DFT results

According to HSE06, SnP3 (space group #25) (with the lattice vectors of SnAs3) (remark: without LO-TO splitting) has a top zone-centre optical mode of 359 1/cm.
According to mTASK, Ti3WSSe7 (space group #6) has a computed band gap E_g of 0.00 eV.